DFT results

## Eu2O2S (P-3m1), (10-11) surface, 11.9 Å film
hybrid DFT (HSE06) results
remark: doubtful
computed band gap: 0.71 eV

## GeSc2Te4 (I-4m2)
DFT (PBEsol) results
remark: doubtful: the gap is so narrow that the bands may be crossed or inverted
computed band gap: 0.07 eV

## ZrIn3TlTe4 (No. 2)
hybrid DFT (HSE06) results
computed band gap: 0.48 eV

## Al2CuCoRu2 (No. 123), (110) surface, 8.2 Å film
hybrid DFT (HSE06) results
computed band gap: 0.00 eV

## AlRu5Ti4 (No. 123), (101) surface, 6.0 Å film
hybrid DFT (HSE06) results
computed band gap: 0.00 eV

## SnIn (No. 187)
hybrid DFT (HSE06) results
computed band gap: 0.00 eV
lab value: SnIn (phase not stated): band gap = 0 eV (a metal, no gap)

## Rh8Cr (No. 139), (100) surface, 8.0 Å film
hybrid DFT (HSE06) results
computed band gap: 0.00 eV

## Rh2SmGe2 (No. 139)
HISS results
computed band gap: 0.00 eV

## V2Se (No. 129), 2D slab, 2 layers
HISS+SOC results
computed band gap: 0.00 eV

## Au5Pd6Fe (No. 65), (010) surface, 17.9 Å film
DFT (PBEsol) results
computed band gap: 0.00 eV

## Al2In3PN3As (No. 6)
DFT (r2SCAN) results
remark: doubtful: the cells may differ in a second way, such as a distortion that only some of them made, so their differences needn't come from the stated change
computed band gap: 0.00 eV

## WNbSSe3 (No. 31), 2D slab, 3 layers
rVV10 results
computed band gap: 0.00 eV

## Ag5MgSr, (100) thin film, about 7 Å thick, with Li for the outermost Ag
hybrid DFT (HSE06) results
computed band gap: 0.00 eV

## ZnSr2Ba, (110) thin film, about 8 Å thick (on the ordered crystal's own axes), with La for the outermost Ba
hybrid DFT (HSE06) results
computed band gap: 0.00 eV

## Ni5PdFe6 (No. 65), (010) surface, 10.6 Å film
HSE12s results
computed band gap: 0.00 eV

## Zn3AuIr2 (No. 123), (110) surface, 6.5 Å film
HISS results
computed band gap: 0.00 eV